Simulation summary

dehydrated a-SiO2 (strained, exposed Si sites, 1.4 free OH nm⁻²), C atom (bonded to H, O and 2 C) of intact adsorbed iPrOH, coverage 0.69 per nm² by PBEsol ΔSCF on r2SCAN+rVV10 geometries (remark: not checked against measurements; one small patch, and a learned potential made the glass; the surface is metastable, as it has a lower form; at best metastable, as a reacted form is lower) -> core-level C 1s binding-energy shift (relative to C bonded to H, O and 2 C in gaseous iPrOH) 1.27 eV
Ru(0001)-p(2×2)-O (θ = 1/4, hcp sites), C atom (bonded to H, 2 C and Ru; one of 7 alike) of intact adsorbed Ru(EtCp)2, coverage 0.99 per nm² by r2SCAN ΔSCF on r2SCAN+rVV10 geometries (remark: not checked against measurements; the hole is probably overscreened in this small cell) -> ΔEB(C 1s) after adding the work function Φ of the adsorbate-free surface, relative to C bound to H, 2 C and Ru in gaseous (EtCp)2Ru (1.43, 1.43 and 2.18 Å from its non-H neighbors) 0.04 eV, final-state (screening) part of the C 1s shift (relative to C bonded to H, 2 C and Ru in gaseous Ru(EtCp)2, 1.43, 1.43 and 2.18 Å from its heavy neighbours, after adding the adsorbate-free surface's work function) -1.32 eV
adsorbate-free Mo(110), C atom (bonded to 3 H and S) of intact adsorbed MeSH, coverage 0.89 per nm² by RPBE ΔSCF on r2SCAN+rVV10 geometries (remark: not checked against measurements; at best metastable, as a reacted form is lower) -> core-level C 1s binding-energy shift (relative to C bonded to 3 H and S in gaseous MeSH, after adding the adsorbate-free surface's work function) -2.03 eV
β-Si3N4(0001) surface with 6.0 NH2 and 6.0 NH groups per nm², C atom (in C5H5Mg; bonded to H, 2 C and Mg; one of 2 alike) of the adsorbed product of the step N-H* + MgCp2 → N-Mg(C5H5)* + CpH, coverage 0.67 per nm² by PBEsol ΔSCF on r2SCAN+rVV10 geometries (remark: not checked against measurements; the product may have lower forms) -> C 1s core-level shift with respect to C bound to H, 2 C and Mg in gas-phase magnesocene -2.24 eV
(111) face of silicon whose topmost atoms each carry a single hydrogen atom, C atom (in CHF2; bonded to H and 2 F, and to Si of the surface) of reacted CF2 (turned into CHF2 (with H from the slab, on Si)), coverage 0.87 per nm² by r2SCAN ΔSCF on r2SCAN+rVV10 geometries (remark: not checked against measurements; other products may be lower) -> shift in C 1s core ionisation energy relative to carbon attached to 2 F in CF2 gas -5.14 eV, C 1s XPS shift due to initial-state effects, relative to C with 2 bonded F neighbors in CF2 vapor -1.42 eV, core-hole screening part of the C 1s CLS relative to C coordinated to 2 F in an isolated CF2 molecule -3.72 eV
SiO2 on 3C-SiC(001), C atom (bonded to 4 Si at 1.88 to 1.89 Å; 6.1 Å into the 3C-SiC from the interface) in a stack by HSE06 ΔSCF (remark: atoms' shifts narrowly missed their lab check; one small model of the interface) -> core-level C 1s binding-energy shift (relative to the mean line inside the 3C-SiC) 0.00 eV
hydroxylated monoclinic HfO2(-111), with 2.3 terminal OH and 2.3 bridging OH per nm², C atom (in C6H18HfN3O3; bonded to 2 H, N and O) of the adsorbed product of the step O-Hf(NMe2)3* + O3 → O-Hf(NMe2)2(NMeCH2-OOOH)* (earlier: Hf(NMe2)4 binds at O-H and loses NMe2 as HNMe2), coverage 0.76 per nm² by HSE06 ΔSCF on r2SCAN+rVV10 geometries (remark: not checked against measurements; the product may have lower forms) -> C 1s binding energy shift relative to C bonded to 3 H and one N in gas-phase TDMAH 0.88 eV
bare Cu(111), C atom (bonded to 2 H, C and Si) of intact adsorbed Si(nPr)(OMe)3, coverage 0.67 per nm² by r2SCAN ΔSCF on r2SCAN+rVV10 geometries (remark: not checked against measurements; the hole is probably overscreened in this small cell) -> core-level C 1s binding-energy shift (relative to C bonded to 2 H, C and Si in gaseous Si(nPr)(OMe)3, after adding the adsorbate-free surface's work function) 0.05 eV, final-state (screening) part of the C 1s shift (relative to C bonded to 2 H, C and Si in gaseous Si(nPr)(OMe)3, after adding the adsorbate-free surface's work function) -1.40 eV